Within ωB97X-D3(BJ), the gas-phase protonolysis TS for W(OH)2F4 + H2O → W(OH)3F3 + HF (singlet path) is found to have a W-F distance (breaking bond) of 2.23 Å, a Mayer bond order (MBO) of the W–F bond being broken of 0.42, a H-O distance (breaking bond) of 1.28 Å, a Mayer bond order (MBO) of the H–O bond being broken of 0.35, a distance between the W and O atoms of the bond being made of 2.04 Å and a Mayer's bond order for the nascent tungsten-oxygen bond of 0.79.
the pre-reaction complex of the gas-phase protonolysis WOF4 + (CH3)2NNH2 → WO(CH3N(CH3)NH)F3 + HF (singlet) was studied in ωB97X-D3(BJ), where its W–F distance (bond broken in the reaction) equals 1.87 Å, its W–F Mayer BO (bond cleaved in the reaction) equals 0.94, its H–N distance (bond broken in the reaction) equals 1.01 Å, its H–N Mayer BO (bond cleaved in the reaction) equals 0.98, its W-N bond distance (bond that forms during the reaction) equals 2.48 Å and its Mayer bond order for the tungsten–nitrogen bond established in the course of the reaction equals 0.28.